DFT results

Compound & Case & Method & Remark & Log10 of the equilibrium fractional coverage by the intact molecule, ignoring reactions (250 °C) \\
\hline
amorphous Si3N4 with 4.3 NH2 and 4.3 NH per nm² & tetrakis(dimethylamido)hafnium adsorbed on a full inhibitor layer of CF3COOH (bound by CF3COOH + NH2* → C2O2F3* + NH3; 3.4 per nm²), 1.16 nm² cell, gas at 10 Pa & transition-state theory on optB88-vdW//r2SCAN+rVV10 & not checked against measurements; one patch of a glass that a learned potential made; the slab has a lower form; with estimated vibrations & -5.4 \\
pristine Cu(111) & (cyclopentadienyl)tris(dimethylamido)hafnium adsorbed on a full inhibitor layer of 1,2,4-triazole (bound by triazole → C2H2N3* + ½ H2; 5.4 per nm²), less one molecule per cell,, 10 Pa gas pressure, 1.48 nm² cell & transition-state theory on rev-vdW-DF2//r2SCAN+rVV10 & not checked against measurements; the inhibitors move aside, over an unknown barrier; with estimated vibrations & -4.1 \\